Q: What does transition-state theory on optB88-vdW//r²SCAN+rVV10 give for the reaction O-H* + Ru(tmm)(CO)3 → O-Ru(CO)3(tmm·H)* (Ru(tmm)(CO)3 = tricarbonyl(trimethylenemethane)ruthenium) at a full inhibitor layer of butyl(dimethylamino)dimethylsilane (bound by SiMe2(nBu)(NMe2) + H* → SiC6H15* + C2H7N; 0.7 per nm²) on methylated amorphous SiO2 (a model of SiOCH), with 2.8 Si-CH3 and 1.4 OH per nm² (1.45 nm² cell, gas at 10 Pa) (remark: not checked against measurements; a higher saddle may lie on the way; an unconfirmed saddle; one patch of a glass that a learned potential made; the product can fall back, so it assumes a further step that takes 1 s; the slab may have a lower form; with estimated vibrations)?
A: The log10 of the net rate per site in s⁻¹ at 150 °C, ignoring competing reactions is -13.2, the log10 of the net rate per site in s⁻¹ at 250 °C, ignoring competing reactions is -13.4 and the log10 of the net rate per site in s⁻¹ at 350 °C, ignoring competing reactions is -13.4.